Computed values

binary-encounter-Bethe (BEB) theory on Hartree-Fock orbitals with an ωB97M-V threshold predicts that gaseous MoH2Cl4 (name: tetrachlorodihydridomolybdenum) (remark: not checked against measurements; Hartree-Fock's electronic state may differ from DFT's) has a total electron-impact ionization cross section Q<sub>ion</sub>(100 eV) of 16.3 Å², a total electron-impact ionization cross section Q<sub>ion</sub>(200 eV) of 12.8 Å², a total electron-impact ionization cross section Q<sub>ion</sub>(500 eV) of 7.42 Å² and a total electron-impact ionization cross section Q<sub>ion</sub>(1000 eV) of 4.48 Å².
HSE06 on r2SCAN geometries gives a Ga atom (bonded to 4 O; 2.97 Å from the defect) at interstitial H (charge -1; as H on metal; nearest metals Ga at 1.5 Å, Zn at 2.7 Å, Ga at 2.8 Å, Ga at 3.0 Å and In at 3.0 Å) in low-density amorphous InGaZnO<sub>4</sub> (5.24 g/cm³) (remark: such values missed their lab check; a learned potential made the glass; usually not the lowest form at this charge) a gallium-71 quadrupolar coupling C_Q of 26.2 MHz.
PBEsol gives anatase TiO<sub>2</sub> with 1 Ti replaced by Zr in a supercell of 8 formula units ((001) film at +2% biaxial strain, space group P2, the ideal anatase cell's axes a ≤ b, single domain at 0 K and fixed strain) (remark: the same calculation in r2SCAN+rVV10 missed its lab check; the cell is polar, so this may be a frozen ferroelectric's response) a large-signal ε<sub>r</sub> (E ⊥ film plane, ±1 MV/cm) of 35.4, a P<sub>ind</sub> normal to the film (E = 1 MV/cm) of 3.05 μC cm⁻² and a volumetric energy storage density (ESD) at 1 MV/cm applied across the film thickness of 1.52 J/cm³.
r2SCAN ΔSCF on r2SCAN+rVV10 geometries gives an O atom (in ClMoO2; bonded to Mo, and to Hf of the surface) of the adsorbed product of the step O-H* + MoO2Cl2 → O-MoO2Cl* + HCl on amorphous HfO2 with 6.7 OH per nm² (coverage 0.84 per nm²) (remark: its lab check passed, but had no case like this; one small patch, and a learned potential made the glass; the product may have lower forms) an O 1s binding energy (referenced to the vacuum level of the adsorbate-free surface, calibrated to one measured line) of 535.01 eV, an E<sub>B</sub>(O 1s) − E<sub>B</sub>(substrate O 1s) of 0.66 eV, an initial-state contribution to the O 1s core-level shift relative to the substrate peak of 0.74 eV and a ΔBE_final(O 1s) vs. substrate peak of -0.08 eV.
DD-r2SCAN gives a H–C defect pair (H<sub>i</sub>–C<sub>O</sub>) in quartz (silica) (P3<sub>2</sub>21) (net spin 1 μB at charge 0 and 0 μB at charge -1) (remark: such values missed their lab check) a Franck–Condon shift d<sub>FC</sub> in charge state 0, from the geometry of charge state -1 of 1.21 eV, a S (q = 0, from the q = -1 geometry) of 20, an effective phonon energy ħΩ in charge state 0, along the 0/-1 configuration coordinate of 51 meV, a Franck–Condon shift d<sub>FC</sub> in charge state -1, from the geometry of charge state 0 of 1.20 eV, a S (q = -1, from the q = 0 geometry) of 19 and an effective phonon energy ħΩ in charge state -1, along the 0/-1 configuration coordinate of 53 meV.
r2SCAN+rVV10//rev-vdW-DF2 gives CH<sub>2</sub>NH* dissociation to CH<sub>2</sub>* + NH* on Mo<sub>5</sub>Si<sub>3</sub>(110)-Si (remark: not checked against measurements) a ΔE<sub>r</sub> (each adsorbed species calculated separately) of -0.55 eV.
PBEsol predicts that GB self-diffusion in fcc-Ir along the Σ9(114)[1-10] STGB (remark: the same calculation in r2SCAN missed its lab check) has an Ir vacancy formation energy of 1.37 eV and an energy required to form an Ir self-interstitial of 2.55 eV.
r2SCAN-D4//PBE0-D3(BJ) gives the gas-phase reaction Ru3(CO)12 → Ru3(CO)11 + CO (remark: the same calculation in ωB97M-V missed its lab check) a Δ<sub>r</sub>H(298 K) of 160.7 kJ mol⁻¹.